[HSEsol+SOC] Zr3Pt3ZnAl2 [Amm2], (010) slab, 18.3 Å thick: density of states within about 0.2 eV of the Fermi level = 0.439 states/eV per atom
[DD-RSH-CAM] wattersite CrHg5O6: theoretical widest gap near the Fermi level = 2.209 eV, theoretical gap between filled and empty levels = 2.209 eV
[LDA] Hg3S2Se [Cmc21] (remark: doubtful: it includes the strain energy of another functional's geometry): energy of formation = -0.2 eV/atom
[HSE06] YCuAs2 [I4/mmm], (100) surface, 5.8 Å film: theoretical band gap = 0.0 eV
[r2SCAN] ScSbTe [Pnma], (010) slab, 8.1 Å thick: mean distance to the nearest neighbour = 2.904 Å, distance between the film's outermost nuclei = 7.019 Å, shortest distance between two atoms = 2.844 Å
[PBEsol] MgVCo2 [P4/mmm]: elastic constant C12 = 108.4 GPa, elastic constant C13 = 102.8 GPa, elastic constant C33 = 172.5 GPa, elastic constant C44 = 82.60 GPa, largest spin moment on one atom = 0.498 μB, Poisson's ratio (Hill average) = 0.284
[PBEsol] Cr2GaC [R-3m], (11-20) surface, 8.5 Å film: surface energy = 2.6 J/m2
[r2SCAN] ScAg2Sb [P4/mmm], neutral antimony antisite on the scandium site (Sb_Sc), 32-atom simulation cell: mean outward shift of the defect site's first shell of neighbours = 0.055 Å, largest shift of a host atom = 0.063 Å